Simulation summary

Formula	System	Functional	Remark	Result
Si	Ni interstitial next to Zn on a lattice site, charge q = 0, electron spin 1, symmetry ≈ C_3v	HSE06	the ground state is unsure	net spin on all the Ni atoms 0.87 electrons; net spin on all the Si atoms 0.97 electrons; net spin on all the Zn atoms 0.16 electrons
C-type Y2O3	substitutional Ni impurity at the Y site, charge 0, spin 1/2, on the Y site with 6 O at a mean 2.28 Å, about Ci symmetry	PBEsol on HSE06 geometries	-	net spin on all the Ni atoms 0.78 electrons; net spin on all the O atoms 0.20 electrons; net spin on all the Y atoms 0.01 electrons